Within DD-r2SCANH, P substituting for N (site 1 of 4) in Al2B5N7 in C2 (7.14% P) is found to have a calculated largest E$_g$ near the Fermi energy of 4.863 eV and a calculated gap between the highest occupied and lowest unoccupied levels of 4.863 eV.
The (100) surface of V3Rh7 in C2/m (13.3 Å film) was studied in hybrid DFT (HSE06), where its calculated band gap E$_g$ equals 0.00 eV.
Ta$_4$Nb$_4$Cr$_{12}$CoNi$_3$ in C2/m, monoclinic was studied in hybrid DFT (HSE06), where its DOS within ~0.4 eV of E$_F$ equals 0.884 states/eV per atom.
Within r2SCAN+SOC, a neutral Cd-on-Te antisite (site 3 of 3) in Pb2Cd6Se5Te3 in P1 (32-atom cell, from the pure elements) (remark: doubtful: it includes the strain energy of another functional's geometry) is found to have a formation energy of 2.67 eV.
Within r2SCAN+rVV10, a neutral Au vacancy in ScAu4 in C2/m (30-atom cell, Sc-rich) is found to have a formation energy of 0.48 eV.
Within Stillinger-Weber (force field), Cd$_6$Te$_5$Se in Cm, monoclinic is found to have a bulk modulus B$_0$ of 44 GPa.
VO2 in P-1 was studied in DFT (r2SCAN), where its net magnetic moment μ equals 0.33 μB per atom.
Within DFT (r2SCAN), Ca$_4$MgTe$_3$S$_2$ in Imm2, orthorhombic is found to have a calculated band gap E$_g$ of 2.10 eV.
Within DFT (PBEsol), the point defect Mo$_{Nb}$ in niobium(II) sulfide in P-3m1, trigonal (site fraction 1/18) is found to have a substitution energy E$_{sub}$ of 1.24 eV.
Within hybrid DFT (HSE06), the (100) surface of Pb3CdS4 in Imm2 (8.1 Å film) is found to have a γ$_{surf}$ of 0.18 J/m^2.
A two-dimensional crystal of titanium vanadium selenide (TiV$_2$Se$_6$) in C2/m, monoclinic (1 ML) was studied in r2SCAN+D3(BJ) (remark: doubtful: it includes the strain energy of another functional's geometry), where its E$_{form}$ equals -0.90 eV/atom.
Within HSEsol, arsenopyrite-type FeAsTe is found to have a calculated band gap E$_g$ of 1.62 eV.
The point defect Nb$_{Ti}$ in L12 TiPd$_3$ (site fraction 1/8) was studied in MACE-MPA-0 (machine-learned potential), where its substitution energy E$_{sub}$ equals 1.27 eV.
Within vdW-DF-cx, the point defect Sn$_{Sb}$ in A15 V$_3$Sb in Pm-3n, cubic (site fraction 1/8) is found to have a DOS within ~0.4 eV of E$_F$ of 0.963 states/eV per atom.
The (110) surface plane of Zr$_2$PdGa intermetallic in P4/mmm, tetragonal (film thickness 8.5 Å) was studied in DFT (PBEsol), where its work function φ equals 3.85 eV.
Within SevenNet-l3i5 (machine-learned potential), Sn substituting for In in WPt6In in P4/mmm (1 in 4) is found to have a substitution energy E$_{sub}$ of 0.25 eV.
Within DFT (PBEsol), the (100) surface of Ag8Sb in I4/mmm (17.4 Å film) is found to have a γ$_{surf}$ of 1.07 J/m^2.
The (001) surface plane of barium nickel oxide (Ba$_2$NiO$_4$) in I4/mmm, tetragonal (film thickness 19.3 Å) was studied in HISS (remark: doubtful: it includes the strain energy of another functional's geometry), where its γ$_{surf}$ equals 0.32 J/m^2.
Within HSE12s, the (100) surface plane of ordered In$_{0.4}$Ga$_{0.4}$Al$_{0.2}$Sb in I-4m2, tetragonal (film thickness 4.4 Å) (remark: doubtful: it includes the strain energy of another functional's geometry) is found to have a γ$_{surf}$ of 0.42 J/m^2.
IrCo2Ag in R-3m was studied in vdW-DF-cx (remark: doubtful: it includes the strain energy of another functional's geometry), where its E$_{form}$ equals 0.19 eV/atom.
Within DFT (r2SCAN), a two-dimensional crystal of niobium molybdenum selenide (NbMo$_2$Se$_6$) is found to have an IP of 5.62 eV.
Within r2SCAN+SOC, the (10-10) surface of SrMgSe2 in R-3m (9.5 Å film) (remark: doubtful: the cells may differ in a second way, such as a distortion that only some of them made, so their differences needn't come from the stated change) is found to have a γ$_{surf}$ of 0.76 J/m^2.
cobalt gallium germanide (Co$_2$GaGe$_2$) in P-3m1, trigonal was studied in DFT (r2SCAN), where its average volume per atom equals 13.4 Å³/atom.
In experiments on NbO2 (tetragonal, I41/a), the formation enthalpy is -807 kJ/mol (298 K). Within DFT (r2SCAN), niobium(IV) oxide in Pnma, orthorhombic is found to have an E$_{form}$ of -2.62 eV/atom.